Compound & Space group & Case & Theory & Remark & Result & experiment \\
\hline
monoclinic ordered Al0.625In0.125Ga0.25Te0.375Se0.625 & #6 & - & DFT (LDA) & doubtful & CBM effective mass 0.20 m_e & - \\
tetragonal Cs2SnPbBr6 & #123 & - & DFT (LDA) & doubtful: it includes the strain energy of another functional's geometry & alloy formation enthalpy from the Pm-3m parent compounds CsPbBr3 and CsSnBr3 0.977 meV/atom & - \\
SiGe & I-4m2 & (100) surface, 7.8 Å film, hydrogen-capped & PBE0@PBE & - & ionization energy 5.28 eV & - \\
orthorhombic PbGeSSe & #31 & - & DFT-PBE & - & V/N 26.0 Å3/atom & - \\
HfSiC2 & P3m1 & N substituting for C (next to 1 Si), 1 in 16 & PBE0 & - & calculated maximum bandgap in the neighbourhood of the Fermi energy 1.257 eV; calculated energy of the lowest unoccupied state relative to the highest occupied state 0.773 eV; total magnetic moment per cell 1 μB; largest atomic spin magnetic moment 0.108 μB & - \\
α-quartz silicon(IV) oxide & #154 & - & HSE06@PBE & - & calculated maximum bandgap in the neighbourhood of the Fermi energy 7.814 eV; calculated energy of the lowest unoccupied state relative to the highest occupied state 7.814 eV & band gap = 9.0 eV (quartz, approximate) \\
orthorhombic Ta2W2CN3 & #35 & Hf atom occupying a W lattice site (Hf_{W}), 1-in-8 replacement & DFT-r2SCAN & - & energy of substitution -3.19 eV & - \\
rhombohedral CSi3 & #160 & - & DFT-PBEsol & - & near-Fermi-level density of states (DOS, window half-width ≈ 0.2 eV) 0.223 states/eV per atom; Fermi velocity averaged over the Fermi surface 8.046 10⁵ m/s & - \\
rhombohedral PbSnSe2 & #166 & neutral Se-on-Sn antisite (Se_{Sn}), 28-atom cell, μ_i = μ_i(pure element) & PET-MAD-S 1.6 (machine-learned potential) & - & E_form 1.87 eV & - \\
Ni2GeSi & Pmn21 & - & DFT (LDA) & doubtful: it includes the strain energy of another functional's geometry & formation energy -0.41 eV/atom & - \\
monoclinic Au9HgSn2 & #5 & (100) surface plane, thickness t = 13.1 Å & DFT-PBE & - & calculated bandgap 0.00 eV & - \\
trigonal ordered MoS0.5Se1.5 & #156 & neutral Mo-site vacancy (V_{Mo}) (next to 3 S and 3 Se), 24-atom simulation cell & PBE+rVV10L & doubtful & total magnetic moment per cell 0.307 μB; largest atomic spin magnetic moment 0.061 μB & - \\
orthorhombic InGa2PAs2 & #44 & neutral As-on-P antisite (As_{P}), 30-atom cell, μ_i = μ_i(pure element) & DFT-PBEsol & - & E_form 0.09 eV & - \\
orthorhombic ordered Sr3.5Ca0.5InBi & #42 & - & PBE+SOC & doubtful: it includes the strain energy of another functional's geometry & formation energy -0.57 eV/atom & - \\
rhombohedral NaBiSeTe & #160 & (11-20) surface plane, thickness t = 6.5 Å & LAK & - & ionization energy 4.78 eV & - \\
tetragonal RuSn2 & #140 & (101) surface plane, thickness t = 8.5 Å & PET-OMat-S (machine-learned potential) & - & surface formation energy 0.88 J/m^2 & - \\